DFT results

With LDA, we obtain for monoclinic Sr2SeSO2 [Cc] (remark: doubtful: it includes the strain energy of another functional's geometry) an energy per atom referenced to the R3m atomic arrangement of -25.38 meV atom⁻¹.
With PBE, we obtain for monoclinic TiSiC2 [Cm] (Pm configuration, 50% heteroatomic pairs) (remark: doubtful: it includes the strain energy of another functional's geometry) an energy per atom referenced to the R3m atomic arrangement of -0.019 meV atom⁻¹.
Calculations on orthorhombic InGaSb2 [Ima2] with PBEsol yield an energy per atom referenced to the R3m atomic arrangement of -3.048 meV atom⁻¹.
Calculations on orthorhombic CdHgS2 [Ima2] with Stillinger-Weber (force field) yield an energy per atom referenced to the R3m atomic arrangement of -0.010 meV atom⁻¹.
Calculations on cubic Al2CO (aluminum monoxycarbide) [F-43m] with PBE+D3(BJ) yield an energy per atom referenced to the R3m atomic arrangement of 7.749 meV atom⁻¹.
With LDA, we obtain for orthorhombic Cs4SnTeS3 [Imm2] (Cm configuration, 33% heteroatomic pairs) (remark: doubtful: it includes the strain energy of another functional's geometry) an energy per atom referenced to the R3m atomic arrangement of -4.517 meV atom⁻¹.
Calculations on cubic GaAlN2 [F-43m] with r2SCAN (remark: doubtful: it includes the strain energy of another functional's geometry) yield an energy per atom referenced to the R3m atomic arrangement of -0.030 meV atom⁻¹.
Calculations on rhombohedral Cs2CdSeSO6 [R-3m] (R-3m configuration, 0% heteroatomic pairs) with PBE0 (remark: doubtful: it includes the strain energy of another functional's geometry) yield an energy per atom referenced to the R3m atomic arrangement of 2.797 meV atom⁻¹.
Calculations on orthorhombic Na3LiBrCl3 [Imm2] with r2SCAN (remark: doubtful: it includes the strain energy of another functional's geometry) yield an energy per atom referenced to the R3m atomic arrangement of 1.378 meV atom⁻¹.
Calculations on cubic Cd2SeTe [F-43m] with bond-order (force field) yield an energy per atom referenced to the R3m atomic arrangement of -0.889 meV atom⁻¹.
Calculations on orthorhombic Cd3HgSTe3 [Ima2] with r2SCAN (remark: doubtful: it includes the strain energy of another functional's geometry) yield an energy per atom referenced to the R3m atomic arrangement of 0.394 meV atom⁻¹.
Calculations on cubic Zn2SSe [F-43m] with Stillinger-Weber (force field) yield an energy per atom referenced to the R3m atomic arrangement of 0.202 meV atom⁻¹.
Calculations on Sc4In3N7 [R-3m] (R-3m order with 14% unlike pairs) with WC yield an energy per atom referenced to the R3m atomic arrangement of -6.959 meV atom⁻¹.
With MACE-MPA-0 (machine-learned potential), we obtain for tetragonal Al2SbP [P-4m2] (Pm configuration, 67% heteroatomic pairs) an energy per atom referenced to the R3m atomic arrangement of -5.339 meV atom⁻¹.
Calculations on CuAu-ordered Ga2PAs with PBE (remark: doubtful: it includes the strain energy of another functional's geometry) yield an energy per atom referenced to the R3m atomic arrangement of -2.111 meV atom⁻¹.
With r2SCAN, we obtain for rhombohedral Y3Sc4N7 [R-3m] (R-3m configuration, 29% heteroatomic pairs) an energy per atom referenced to the R3m atomic arrangement of -0.142 meV atom⁻¹.